AgMgIrF6 in P-31c, No. 163, 193Ir Mössbauer parameters | r2SCAN meta-GGA | quadrupole splitting ΔEQ of Ir: -0.56 mm/s | Vzz(Ir): -3.60 ×10²¹ V/m² | ηQ(Ir): 0.00
Fe3InSn5 in P6/mmm, No. 191 | r2SCAN + SOC | magneto-crystalline anisotropy energy density K_MCA: -0.80 MJ/m³ | magnetocrystalline anisotropy (MCA): -0.34 meV per magnetic atom